Simulation summary

Calculations on tetragonal BiLaO₂I₂ (P4mm, no. 99) with r²SCAN+D3(BJ) yield an onset energy of strong light absorption (abs. coeff. 10/μm) of 3.378 eV, a R at 589 nm of 20.96 %, an index of refraction at 589 nm of 2.689, an extinction coefficient at 589 nm of 0.000, an index of refraction at 193 nm of 1.716 and an extinction coefficient at 193 nm of 1.411.